crystal; symmetry; case; functional; remark; result
Rb2TiCl4Br2(100) surface; I4/mmm, tetragonal; film 10.7 angstroms in thickness; r²SCAN; -; electron affinity 4.89 eV
AgCl(110) surface; P42/mnm, tetragonal; film 17.5 angstroms in thickness; GGA-PBEsol; doubtful: the cells may differ in a second way, such as a distortion that only some of them made, so their differences needn't come from the stated change; surface energy 0.07 J/m²
Cd2SnSiAs4; I-4; Ta substituting for Sn, 1 in 4; HSE; doubtful: it includes the strain energy of another functional's geometry; substitution energy 0.99 eV
Sr2BiSbV2O10; P1; -; PET-OMat-S+D3(BJ) (machine-learned potential); -; "shear modulus (Hill average) 27.02 GPa; Young's modulus (Hill average) 65.94 GPa; highest zone-centre vibration of the computed cell 864.1 cm⁻¹; energy of mixing from SrBiVO5 and SrSbVO5 in the P-1 structure -2.787 meV/atom; Poisson's ratio (Hill average) 0.220; longitudinal speed of sound in a polycrystal 3.839 km/s"
Au6Cu5; Immm, orthorhombic; -; GGA-PBEsol; -; volume 14.9 Å³ per atom
RbH2OF; Pnma; (010) surface, 6.2 Å film; HSE; -; calculated smallest direct gap 6.764 eV
TiVCoAl; F-43m; -; r2SCAN+rVV10; doubtful; mean electron effective mass 2.23 electron masses
D022 TaPd3; I4/mmm; Sn substituting for Pd (site 2 of 2), 1 in 27; GGA-PBEsol; -; density of states within about 0.4 eV of the Fermi level 0.469 states/eV per atom